Computed values

Compound  Symmetry  System  Method  Remark  Result
lanthanum chromium oxide La3CrO  Pm-3m, No. 221  -  r2SCAN meta-GGA  -  lattice parameter a 5.066 Å; density ρ 6.190 g/cc; mean nearest-neighbour (NN) spacing 2.743 Å; mean separation ⟨d⟩ between chromium and its 12 closest neighbors 3.582 Å
intermetallic Ta5Nb2Co6(10-11) surface  R-3m, No. 166  film 4.2 angstroms in thickness  HSE06 hybrid DFT  -  WF 4.2 eV
merenskyite (PdTe2)  -  B atom occupying a Te lattice site, site fraction 1/18  HSE06 hybrid DFT  -  density of states N(E) averaged over approximately E_F ± 0.4 eV 0.361 states/eV per atom
scandium bismuth selenide Sc6BiSe3  P21/m, No. 11  (010)-oriented surface, film 7.7 angstroms in thickness  PET-OMat-S (machine-learned potential)  -  surface energy γ 0.8 J/m²
SnGeBi4Te8  Cm, No. 8  -  r2SCAN+D3(BJ)  -  mean atomic volume 33 Å^3/atom
intermetallic AgAuCuSn(100) surface  P21/m, No. 11  film 10.2 angstroms in thickness  HSE06 hybrid DFT  -  computed VBM–CBM gap 0.0 eV
GaAl3N3P  Amm2, No. 38  -  DFT (PBEsol)  -  computed energy gap between occupied and unoccupied states 0.000 eV
intermetallic La2AuCu(100) surface  Pmn21, No. 31  film 9.3 angstroms in thickness  DFT-LDA  doubtful  density of states N(E) averaged over approximately E_F ± 0.2 eV 0.988 states/eV per atom
yttrium hafnium nitride Y2HfN3  I4/mmm, No. 139  -  r2SCAN+SOC  -  density of states N(E) averaged over approximately E_F ± 0.2 eV 0.178 states/eV per atom
Si2Se  -  neutral Si vacancy (next to 4 Si) in a sheet, 24-atom cell, Se-rich  PET-OMat-S (machine-learned potential)  -  defect formation energy 2.2 eV
hafnium palladium silicide HfPdSi2  Pmc21, No. 26  -  DFT (PBEsol)  -  density of states N(E) averaged over approximately E_F ± 0.2 eV 0.497 states/eV per atom
gallium aluminum nitride GaAl5N6  P3m1, No. 156  C atom occupying a N lattice site (site 5 of 6), 5.56% C doping  r2SCAN meta-GGA  -  lattice parameter a 3.123 Å; unit-cell parameter c 15.14 Å; avg. dopant–NN distance (4 neighbors) 1.959 Å; volume change per atom 0.940 %
indium germanide InGe  P4/mmm, No. 123  -  r2SCAN-L  doubtful: the k-mesh, or the interpolation on it, may be too coarse  ΔE_mix vs. I4/mmm In and I4/mmm Ge 16.94 meV atom⁻¹
intermetallic RuPt(110) surface  P4/mmm, No. 123  film 11.4 angstroms in thickness  r2SCAN meta-GGA  -  density of states N(E) averaged over approximately E_F ± 0.2 eV 1.395 states/eV per atom
Au3SnBi3  -  (10-11) film, about 14 Å thick (on the ordered crystal's own axes)  optB88-vdW  -  computed VBM–CBM gap 0.0 eV
VRuCoSi3  R3m  Pt substituting for Ru, 1 in 4  DFT (PBEsol)  -  substitution energy E_sub -0.8 eV
intermetallic Au4Zn3In  Pmma, No. 51  Cd atom occupying an In lattice site, site fraction 1/4  DFT (PBEsol)  doubtful  density of states N(E) averaged over approximately E_F ± 0.4 eV 0.234 states/eV per atom
Mg9Si5  P63/m  In substituting for Mg (4-fold site), 1 in 18  DFT (PBEsol)  -  substitution energy E_sub 0.7 eV
Sn3Si5Ge8  I-4, No. 82  In atom occupying a Si lattice site (site 2 of 3), site fraction 1/10  DFT-LDA  -  computed energy gap between occupied and unoccupied states 0.000 eV
intermetallic La2Pd3Zn6(10-10) surface  P-62m, No. 189  film 6.6 angstroms in thickness  r2SCAN meta-GGA  -  WF 3.4 eV
In2Ga2AsSb3  P3m1  (11-20) surface, 4.4 Å film  DFT (PBEsol)  -  EA 3.8 eV
intermetallic La5Co2Sn  Fmmm, No. 69  Ru atom occupying a Co lattice site, site fraction 1/8  HSE06 hybrid DFT  -  density of states N(E) averaged over approximately E_F ± 0.4 eV 0.779 states/eV per atom
intermetallic HfPdIn  P-62m, No. 189  -  DFT (PBEsol)  without LO-TO splitting  top zone-centre optical mode 206 cm⁻¹
Mg2CdS2Se  Cmc21, No. 36  Sb atom occupying a Mg lattice site, site fraction 1/12  TASK  -  net spin magnetic moment per cell 1 Bohr magnetons; maximum local spin moment 0.348 Bohr magnetons
intermetallic W4Ag  I4/m, No. 87  Cd atom occupying an Ag lattice site, site fraction 1/5  r2SCAN+rVV10  -  substitution energy E_sub -0.3 eV
sodium ruthenium lead oxide NaRuPb2O6  P21/c, No. 14  (001)-oriented surface, film 8.1 angstroms in thickness  SevenNet-l3i5 (machine-learned potential)  doubtful: the cells may differ in a second way, such as a distortion that only some of them made, so their differences needn't come from the stated change  surface energy γ 0.4 J/m²
Tl5Br4I(100) surface  C2/m, No. 12  film 13.5 angstroms in thickness  HSE06 hybrid DFT  -  EA 2.7 eV
Sr2AuGa4Ge3  P-4m2  -  r2SCAN+SOC  -  density of states N(E) averaged over approximately E_F ± 0.4 eV 0.286 states/eV per atom
barium zinc gallium germanide Ba2ZnGa4Ge3  P-4m2, No. 115  neutral Ga vacancy (site 2 of 3), cell size N_atoms = 30  r2SCAN+SOC  -  density of states N(E) averaged over approximately E_F ± 0.4 eV 0.279 states/eV per atom
Ba4Si5Ge3  R3, No. 146  -  DFT (PBEsol)  -  ΔH_f -0.4 eV/atom
intermetallic YScPt  P31m, No. 157  Zr atom occupying an Y lattice site, site fraction 1/9  OFR2  -  density of states N(E) averaged over approximately E_F ± 0.4 eV 0.942 states/eV per atom
ScBN2  P3m1  -  DFT (PBEsol)  -  mean atomic volume 10 Å^3/atom